PBEsol gives Ta8Co3Ni in P422 (remark: doubtful: it includes the strain energy of another functional's geometry) a mixing energy relative to Ta2Co and Ta2Ni in the I4/mcm structure of -5.627 meV per atom.

RPBE gives a nanosheet of SiGeAsP a CBM depth below vacuum of 3.8 eV.

r2SCAN gives the (11-20) surface of wurtzite InN in P63mc (9.0 Å film) a CBM depth below vacuum of 4.9 eV. In experiments on InN (P63mc), the electron affinity is 5.8 eV (approximate).

PET-OMat-S (machine-learned potential) gives a P substitutional on C (PC) (next to 3 Si and 1 Ta) in trigonal TaWSi2C4 in P3m1, #156 (1-in-16 replacement) a substitution energy of -0.3 eV.

MACE-MPA-0 (machine-learned potential) predicts that rhombohedral HgZnSe2 in R3m, #160 has a volume of 27 Å³/atom.

PBEsol gives a (10-10)-oriented hexagonal zirconium nitride surface in P6_3/mmc, #194 (5.5 Å thick film) (remark: doubtful: it includes the strain energy of another functional's geometry) a surface energy γ of 2.4 J m⁻².

vdW-DF-cx gives Sb substituting for W (next to 3 S and 3 Te) in WMoS3Te in P3m1 (1 in 6) (remark: doubtful: it includes the strain energy of another functional's geometry) a substitution energy of 4.1 eV.

MEAM (force field) predicts that a (110)-oriented MoPt2-type VNi2 surface (10.3 Å thick film) has a surface energy γ of 2.0 J m⁻².